DFT results

Within GGA-PBEsol, LuBiO4 (C2/c) is found to have an electron effective mass m* of 0.24 mₑ.

Within vdW-DF2, SrYO2Br (I4mm, No. 107) is found to have an electron effective mass m* of 0.46 mₑ.

Ba2SrMgSe2S2 (Pm) (3 + 3 superlattice) was studied in BEEF-vdW, where its electron effective mass m* equals 0.48 mₑ.

TiGeO4 (P21, No. 4) (2/2 SL) was studied in SG4, where its electron effective mass m* equals 2.97 mₑ.

Cu2C2N2SeS (P3m1, No. 156) (2/2 SL) was studied in HSE, where its electron effective mass m* equals 0.51 mₑ.

Within r²SCAN, BaGaSnH (P3m1, No. 156) is found to have an electron effective mass m* of 0.04 mₑ.

Si2Ge2N4SO (Cm, No. 8) (1/1 SL) was studied in HSE, where its electron effective mass m* equals 0.42 mₑ.

Within r²SCAN, Ga2In2PAs3 (Pmm2, No. 25) is found to have an electron effective mass m* of 0.04 mₑ.

Within r²SCAN, KGdSe2 (R-3m, No. 166) is found to have an electron effective mass m* of 0.50 mₑ.

Within HSE, K2AlRhSeS3 (Cm, No. 8) (1/1 SL) is found to have an electron effective mass m* of 0.52 mₑ.

LiScS2 (P3m1) was studied in r²SCAN, where its electron effective mass m* equals 0.72 mₑ.

RbKCu2C4 (P-4m2, No. 115) (1/1 SL) was studied in r²SCAN, where its electron effective mass m* equals 0.42 mₑ.

Within r²SCAN, RbAgCdSe2 (I-4m2, No. 119) is found to have an electron effective mass m* of 0.18 mₑ.

Within LDA, InSH (Pm, No. 6) is found to have an electron effective mass m* of 0.27 mₑ.

Ca2Mg4Se3S3 (P2/c, No. 13) (2/2 SL) was studied in TASK (remark: doubtful), where its electron effective mass m* equals 0.48 mₑ.

Ba2GaNbO6 (Fm-3m, No. 225) was studied in r²SCAN (remark: doubtful), where its electron effective mass m* equals 1.72 mₑ.

Sr2CaMgCd2Sb2As2 (Cm, No. 8) was studied in GGA-PBEsol (remark: doubtful), where its electron effective mass m* equals 0.35 mₑ.

Within r²SCAN, K2AlInSb2 (Cm, No. 8) (3/3 SL) is found to have an electron effective mass m* of 0.25 mₑ.

Within r²SCAN, Sc2AlGaN4 (Pm, No. 6) (3/3 SL) is found to have an electron effective mass m* of 0.35 mₑ.

Within r²SCAN, Th2SnPbS6 (Pm, No. 6) (1/1 SL) is found to have an electron effective mass m* of 0.99 mₑ.

Within r²SCAN, Rb4CuAgP2 (Amm2, No. 38) (2/2 SL) is found to have an electron effective mass m* of 0.42 mₑ.